First-principles data

formula; system; method; remark; Bader charge of the attacked Si [e]; Bader charge of the leaving C [e]; Bader charge of the molecule's O [e]; Bader charge of the transferred H [e]
non-crystalline SiCN hydrogenated to 39 at.% H (cell formula Si36N22C28H54); reaction Si-C + H2O → Si-OH + H-C of one molecule with one Si-C bond, at one 1.92 Å bond picked for a low transition state, with the attacked Si bonded to 2 N and 2 C, and the leaving C to 1 H and 3 Si at angles of 93°, 102° and 146° to the bond, in the product; r2SCAN+rVV10; the glass is a bond-switching model; 3.00; -1.56; -1.44; 0.12